Compound, Symmetry, System, Method, Remark, Step dipole moment per period (positive if it lowers the work function) [D]
cubic Cu, "Fm-3m, No. 225", "open step along [11-2] on the (111) surface, unreconstructed, one layer high, from the vicinal (243) surface with terraces 7.6 Å wide", DFT-PBEsol, such dipoles came out smaller than the few measured ones, 0.295
cubic Ir, "Fm-3m, No. 225", "B step (close-packed, with a triangular microfacet) on the (111) surface, unreconstructed, one layer high, from the vicinal (553) surface with terraces 10.2 Å wide", DFT-PBEsol, such dipoles came out smaller than the few measured ones, 0.184
hexagonal Ru, "P63/mmc, No. 194", "step along [-12-10] on the (10-10) surface, unreconstructed, terrace ending in a close pair of planes, one layer high, from the vicinal (30-31) surface with terraces 12.7 Å wide, second lowest-energy edge termination in PBEsol, whose least coordinated atom is Ru with 6 neighbours", r²SCAN+rVV10 on rescaled PBEsol geometries, "run without spin, though a magnetic state lies lower; such dipoles came out smaller than the few measured ones", 0.308
CoSi2, -, "B step (close-packed, with a triangular microfacet) on the (111) surface, fluorite structure, unreconstructed, terrace ending in a whole Si-Co-Si layer, one layer high, from the vicinal (221) surface with terraces 10.8 Å wide, third lowest-energy edge termination in PBEsol at midway chemical potentials, whose least coordinated atom is Co with 4 neighbours, with 1 fewer Si atom per period than the crystal and its terraces would have", DFT-PBEsol, such dipoles came out smaller than the few measured ones, 0.467
RuAl, Pm-3m, "step along [001] on the (110) surface, unreconstructed, one layer high, from the vicinal (210) surface with terraces 6.3 Å wide, lowest-energy edge termination in PBEsol at midway chemical potentials, whose least coordinated atom is Al with 8 neighbours, with 0.5 more Al atoms per period than the crystal and its terraces would have", RPBE on rescaled PBEsol geometries, such dipoles came out smaller than the few measured ones, 0.224
cubic TiN, "Fm-3m, No. 225", "A step (close-packed, with a square microfacet) on the N-ended (111) surface, unreconstructed, one layer high, from the vicinal (223) surface with terraces 12.0 Å wide, second lowest-energy edge termination in PBEsol at midway chemical potentials, whose least coordinated atom is Ti with 3 neighbours, with 1.3 fewer N atoms per period than the crystal and its terraces would have", RPBE on rescaled PBEsol geometries, such dipoles came out smaller than the few measured ones, 2.093
cubic W, "Im-3m, No. 229", "step along [001] on the (110) surface, unreconstructed, one layer high, from the vicinal (320) surface with terraces 11.2 Å wide", DFT-PBEsol, such dipoles came out smaller than the few measured ones, 0.292
cubic Rh, "Fm-3m, No. 225", "open step along [11-2] on the (111) surface, unreconstructed, one layer high, from the vicinal (243) surface with terraces 8.0 Å wide", RPBE on rescaled PBEsol geometries, such dipoles came out smaller than the few measured ones, 0.352
ScAl3, -, "B step (close-packed, with a triangular microfacet) on the (111) surface, L12 structure, unreconstructed, one layer high, from the vicinal (221) surface with terraces 8.3 Å wide, lowest-energy edge termination in PBEsol at midway chemical potentials, whose least coordinated atom is Sc with 7 neighbours, with 0.33 more Sc atoms per period than the crystal and its terraces would have", r²SCAN+rVV10 on rescaled PBEsol geometries, such dipoles came out smaller than the few measured ones, 0.532
NiSi2, -, "A step (close-packed, with a square microfacet) on the (111) surface, fluorite structure, unreconstructed, terrace ending in a whole Si-Ni-Si layer, one layer high, from the vicinal (335) surface with terraces 12.1 Å wide, third lowest-energy edge termination in PBEsol at midway chemical potentials, whose least coordinated atom is Ni with 4 neighbours, with 1 fewer Si atom per period than the crystal and its terraces would have", RPBE on rescaled PBEsol geometries, "rough, as it depends on the slab's thickness; such dipoles came out smaller than the few measured ones", 0.139
WSi2, -, "step along [1-10] on the (110) surface, C11b structure, unreconstructed, one layer high, from the vicinal (3 3 -2) surface with terraces 11.7 Å wide, third lowest-energy edge termination in PBEsol at midway chemical potentials, whose least coordinated atom is W with 5 neighbours, with 1 fewer Si atom per period than the crystal and its terraces would have", r²SCAN+rVV10 on rescaled PBEsol geometries, such dipoles came out smaller than the few measured ones, 0.357
cubic AlNi, "Pm-3m, No. 221", "step along [011] on the Al-ended (100) surface, unreconstructed, one layer high, from the vicinal (5 -1 1) surface with terraces 10.1 Å wide, lowest-energy edge termination in PBEsol at midway chemical potentials, whose least coordinated atom is Al with 7 neighbours, with 1 fewer Al atom per period than the crystal and its terraces would have", LDA on rescaled PBEsol geometries, such dipoles came out smaller than the few measured ones, -0.176